DFT results

- trigonal Sn4S2Se5Te (P3m1, No. 156): HSE06+D3(BJ) (remark: doubtful: it includes the strain energy of another functional's geometry) formation energy -0.41 eV per atom
- tetragonal Nb2Ru3 (I4/mmm, No. 139): PET-OMat-S (machine-learned potential) formation energy -0.09 eV per atom
- RbSr2BiO5 (Immm): r2SCAN formation energy -2.14 eV per atom
- Sn2Pb13Si (P3m1): HSE06 (remark: doubtful: it includes the strain energy of another functional's geometry) formation energy 0.28 eV per atom